Simulation summary

* cubic Au$_3$NbTe$_4$ (P-43m, #215), temperature: 900, bands: hse06, carriers: electrons, doping: 19: AMSET without the carriers' screening of phonons (r2SCAN's bands fitted to HSE06's, with spin-orbit coupling) AMSET-calculated electron mobility μ$_e$ at 900 K 6 cm2/V·s, electron drift mobility along the second-best axis at T = 900 K from AMSET 6 cm2/V·s, ratio of POP to total scattering rate for electrons in the pristine crystal at T = 900 K 86 %, intrinsic electron–polar-phonon scattering rate at 900 K 97.3 per ps, μ$_n$ from AMSET at 900 K and 10¹⁹ electrons/cm³ 4 cm2/V·s, electron conductivity σ$_n$ at 900 K (10¹⁹ electrons/cm³, AMSET) 7 S/cm
* Li2Lu2Y4N7 (R-3m), spin-orbit: if heavy: Ziman's formula (on r2SCAN's electron-phonon coupling, with PBEsol's spin-orbit correction) phonon-limited TCR at 300 K 0.468 % per K